{"formula": "the reaction NH* → H* + N* on Si-terminated Mo3Si(110)", "xc": "harmonic transition-state theory on r²SCAN+rVV10//rev-vdW-DF2", "remark": "the same calculation in rev-vdW-DF2 missed its lab check on barriers", "log10 of the forward rate constant in s⁻¹ (200 °C)": -1.2, "log10 of the forward rate constant in s⁻¹ (300 °C)": 1.4, "log10 of the forward rate constant in s⁻¹ (400 °C)": 3.2, "log10 of the backward rate constant in s⁻¹ (300 °C, per site at unit coverages)": 7.6}